[PBEsol on rescaled r²SCAN geometries] cubic iridium (space group Fm3̄m, cubic), decohesion at a (111) layer of interstitial hydrogen atoms, 15.63 H per nm² or 1 per primitive cell of the plane, neutral cell, cut between atomic planes 2.22 Å apart (remark: not checked against measurements): change in rigid work of separation per H atom relative to the pure crystal = -1.26 eV, peak cohesive stress in unrelaxed cleavage, approximated by the stress at r2SCAN's peak-stress opening = 21.7 GPa, relative shift of the maximum traction from the pure-crystal value, estimated at the opening of maximum traction in r2SCAN = -52.0 %